DFT results

[r2SCAN] Mn7Ga3Al2 (P4/mmm): volume = 14.0 Å³/atom
[r2SCAN] ordered BaGe0.5Si0.5P2 (I-4): volume = 25.3 Å³/atom
[r2SCAN] Ti8Co2CuC8 (I4/mmm): net magnetic moment μ = 0.00 μB per atom
[r2SCAN] Ga6Se (P-1): ρ = 5.41 g/cm3, energy above the convex hull of competing phases = 43 meV atom⁻¹, cohesive energy of the solid = 2.95 eV atom⁻¹, DOS(EF) = 0.18 per eV per atom
[r2SCAN] Mo2Re2H3 (Pbam): elastic shear modulus = 199 GPa, modulus of elasticity = 494 GPa
[r2SCAN] Pt3Zn5Sn2 (P4/mmm): volume = 17.0 Å³/atom
[r2SCAN] monazite-type CaSeO4 (P21/c): B0 = 54 GPa
[r²SCAN+U] Ni2In4O9 (Cmcm): theoretical minimum direct band gap = 0.57 eV
[r2SCAN] Ba2GaO3 (P-1): ΔEf = -2.53 eV atom⁻¹
[r²SCAN+rVV10] BiGeS4 (P2/c): theoretical bandgap energy = 1.79 eV
[r2SCAN] MgTi3N (Pm-3m): B0 = 149 GPa
[r²SCAN+rVV10] LaSc2NbS6 (C2/m): ρ = 4.10 g/cm3, energy above the convex hull of competing phases = 104 meV atom⁻¹, cohesive energy of the solid = 5.80 eV atom⁻¹, DOS(EF) = 0.17 per eV per atom